Computed values

With DFT (PBEsol), we obtain for the (10-10) surface of IrPd2Te6 (space group P-31m) (12.3 Å film) a near-Fermi-level density of states (DOS, window half-width ≈ 0.2 eV) of 0.582 states/eV per atom.
With HSE06 hybrid DFT, we obtain for the (11-20) surface of Pd3AuSn6 (space group R-3m) (6.6 Å film) a work function of 4.4 eV.
With r2SCAN meta-GGA, we obtain for the V_O^{0} defect in quadruple perovskite LaFe4Cu3O12 (simulation box of 40 atoms) (remark: doubtful) a near-Fermi-level density of states (DOS, window half-width ≈ 0.4 eV) of 0.205 states/eV per atom, a degree of spin polarisation around E_F of 13.71 %, a total magnetization of the cell of 29.94 Bohr magnetons and a max. atomic spin moment m_s of 3.695 Bohr magnetons.
With HSE06 hybrid DFT, we obtain for Cs2PdBi2 (space group C2/c, No. 15) a calculated max. energy gap near E_F of 1.035 eV and a calculated HOMO-LUMO energy gap ΔE_HL of 1.035 eV.
Calculations on the (10-11) surface of BaCa2P2 (space group P-3m1) (10.8 Å film) with r2SCAN meta-GGA yield an E_vac − E_CBM of 1.5 eV.
Calculations on the V_Mo^{0} defect in MoPd5 (space group Cmmm, No. 65) (simulation box of 36 atoms) with r²SCAN+D3(BJ)-ATM yield a near-Fermi-level density of states (DOS, window half-width ≈ 0.4 eV) of 0.915 states/eV per atom.
With r2SCAN meta-GGA, we obtain for a neutral Mo interstitial in TaMoS2Se2 (space group P3m1) (36-atom cell) (remark: doubtful: the cells may differ in a second way, such as a distortion that only some of them made, so their differences needn't come from the stated change) a near-Fermi-level density of states (DOS, window half-width ≈ 0.4 eV) of 0.402 states/eV per atom.
Calculations on the V2TiMoO8 (010) surface (space group Cmm2, No. 35) (9.9 Å thin film) with r2SCAN meta-GGA yield an average nearest-neighbour interatomic distance of 1.867 angstrom, a vertical distance between the film's topmost and bottommost nuclei of 9.058 angstrom and a minimum distance between any two atoms of 1.764 angstrom.
Calculations on the Ga_Al^{0} defect (site 1 of 3) in In2Ga2Al3N7 (space group Cm, No. 8) (simulation box of 28 atoms) with HSE06 hybrid DFT yield a calculated max. energy gap near E_F of 2.434 eV and a calculated HOMO-LUMO energy gap ΔE_HL of 2.434 eV.
With HSE06+D3, we obtain for an ultrathin sheet of Sn2S3Se (space group P-1, No. 2) (1L) (remark: doubtful) a harmonic average of the effective mass of holes over crystal directions of 0.463 mₑ.
Calculations on Cl substituting for Te (site 2 of 4) in WSTe (space group Cm) (25% Cl) with TM yield a calculated HOMO-LUMO energy gap ΔE_HL of 0.000 eV.
With DFT-LDA, we obtain for the TaRh6Pt5 (010) surface (space group Cmmm, No. 65) (11.6 Å thin film) a near-Fermi-level density of states (DOS, window half-width ≈ 0.2 eV) of 1.301 states/eV per atom.